Computed values

With TPSSh, we obtain for Ca2Sb2O7 (Imma) a theoretical band gap of 3.17 eV. Experiment gives it a band gap of 4.02 eV.

Calculations on a (10-10)-oriented surface of CuPd6AuSn4 (P-3m1) (7.8 Å slab) with HSEsol yield a theoretical band gap of 0.00 eV.

Calculations on a (001)-oriented surface of ZrCuGe (Pnma) (7.3 Å slab) with DFT (r2SCAN) yield a theoretical band gap of 0.00 eV.

With OFR2, we obtain for Ag4Cu3Pd3 (Cmmm) a theoretical band gap of 0.00 eV.

Calculations on a (010)-oriented film of TiPt2 (ca. 8 Å thick) with hybrid DFT (HSE06) yield a theoretical band gap of 0.00 eV.

With N12, we obtain for CsLiHgSe2 (I-4m2) a theoretical band gap of 0.96 eV.

Calculations on a (100)-oriented surface of CuIn2AsTe2 (I-4m2) (4.4 Å slab) with hybrid DFT (HSE06) yield a theoretical band gap of 1.16 eV.

Calculations on V10CuAu (C2/m) with hybrid DFT (HSE06) yield a theoretical band gap of 0.00 eV.

Calculations on the (11-20) surface of Sc4NiCu2Ga (R-3m) (6.8 Å film) with DFT (r2SCAN) yield a theoretical band gap of 0.00 eV.

Calculations on the (110) surface of Au7Ag2In2 (C2/m) (6.2 Å film) with HISS yield a theoretical band gap of 0.00 eV.

With SCAN+rVV10, we obtain for Rb4KF5 (I4/m) a theoretical band gap of 6.15 eV.

With hybrid DFT (HSE06), we obtain for TaPd5Al4 (P4/mmm) a theoretical band gap of 0.00 eV.